At the r2SCAN level, Y2ScAlN4 (C2/m) shows an electron effective mass of 0.29 m_e. According to optB88-vdW, GaAlP2 (R3m, rhombohedral) (on the lattice of GaAlAs2) has an electron effective mass of 0.11 m_e. At the SCAN level, Mg10N4SeS3 (P1, triclinic) shows an electron effective mass of 0.25 m_e. According to r²SCAN+D3(BJ), C12H12N2Te2 (P-1, triclinic) (at 4 GPa) has an electron effective mass of 0.76 m_e.